Ra3TeSe2 (space group P-3m1)
functional: HSE06
calculated direct gap Eg^dir: 2.86 eV
calculated band gap with SOC: 2.39 eV
calculated SOC-corrected minimum direct gap: 2.59 eV

Y4Ga3Sn (space group Pmm2)
functional: r2SCAN
average Bader volume per Y atom: 18.1 Å³
average Bader volume per Ga atom: 30.2 Å³
average Bader volume per Sn atom: 35.5 Å³